Simulation summary

[ωB97M-V/SMD//B3LYP-D4] intermediate formed during F⁻-induced In–N scission of the InN model cluster In(OH)2(H2O)-NHIn(OH)2(H2O) in water, 3 further explicit waters, etchant at 1 mol/L, a path on which the metal first binds the new group; at this point: with the bond whole and a new group other than water on the metal: In-N Wiberg bond order (bond to the leaving group) = 0.47, intrinsic atomic orbital charge on the central In = 1.57 e, intrinsic atomic orbital charge on the leaving N = -1.01 e, In-F Wiberg bond order (new bond) = 0.35
[ωB97M-V/SMD//B3LYP-D4] reaction intermediate for cleavage of the In–N bond in In(OH)2(H2O)-NHIn(OH)2(H2O) (InN cluster model) by HF in aqueous solution, 3 further explicit waters, etchant at 1 mol/L, a path on which the metal first binds the new group; at this point: with the bond whole and a new group other than water on the metal: In-N Wiberg bond order (bond to the leaving group) = 0.44, intrinsic atomic orbital charge on the central In = 1.57 e, intrinsic atomic orbital charge on the leaving N = -1.00 e, In-F Wiberg bond order (new bond) = 0.41
[ωB97M-V/SMD//B3LYP-D4] second transition state for In–N bond cleavage in In(OH)2(H2O)-NHIn(OH)2(H2O) (InN cluster model) by HF in aqueous solution, 3 further explicit waters, etchant at 1 mol/L, a path on which the metal first binds the new group; at this point: In-N breaks and H transfer: In-N Wiberg bond order (bond to the leaving group) = 0.11, intrinsic atomic orbital charge on the central In = 1.63 e, intrinsic atomic orbital charge on the leaving N = -1.03 e
[ωB97M-V/SMD//B3LYP-D4] the first transition state in the aqueous cleavage of the In-N bond of InCl2(H2O)-NH2 (a cluster model of InN) by HF, 3 further explicit waters, etchant at 1 mol/L, a path on which the metal first binds the new group; at this point: In-F forms: In-N Wiberg bond order (bond to the leaving group) = 0.41, intrinsic atomic orbital charge on the central In = 1.34 e, intrinsic atomic orbital charge on the leaving N = -0.82 e, In-F Wiberg bond order (forming bond) = 0.07
[ωB97M-V/SMD//B3LYP-D4] the second transition state in the aqueous cleavage of the In-N bond of [In(OH)3-NH2]⁻ (a cluster model of InN in an alkali) by H3PO4, 3 further explicit waters, etchant at 1 mol/L, a path on which the metal first binds the new group; at this point: In-N breaks: In-N Wiberg bond order (bond to the leaving group) = 0.09, intrinsic atomic orbital charge on the central In = 1.56 e, intrinsic atomic orbital charge on the leaving N = -0.84 e
[ωB97M-V/SMD//B3LYP-D4] transition state in the aqueous cleavage of the In-N bond of [In(OH)3-NH2]⁻ (a cluster model of InN in an alkali) by water, 3 further explicit waters, in pure water, hydrolysis; at this point: In-N breaks: In-N Wiberg bond order (bond to the leaving group) = 0.08, intrinsic atomic orbital charge on the central In = 1.56 e, intrinsic atomic orbital charge on the leaving N = -0.84 e
[ωB97M-V/SMD//B3LYP-D4] second transition state for In–N bond cleavage in In(OH)2(H2O)-NH2 (InN cluster model) by HBr in aqueous solution, 3 further explicit waters, etchant at 1 mol/L, its parts already together, a path on which the metal first binds the new group; at this point: In-N breaks: In-N Wiberg bond order (bond to the leaving group) = 0.08, intrinsic atomic orbital charge on the central In = 1.39 e, intrinsic atomic orbital charge on the leaving N = -0.84 e
[ωB97M-V/SMD//B3LYP-D4] the first intermediate in the aqueous cleavage of the In-N bond of In(OH)F(H2O)-NHIn(OH)2(H2O) (a cluster model of InN) by HF2⁻, 3 further explicit waters, etchant at 1 mol/L, a path on which the metal first binds the new group; at this point: with the bond whole and a new group other than water on the metal: In-N Wiberg bond order (bond to the leaving group) = 0.41, intrinsic atomic orbital charge on the central In = 1.56 e, intrinsic atomic orbital charge on the leaving N = -1.01 e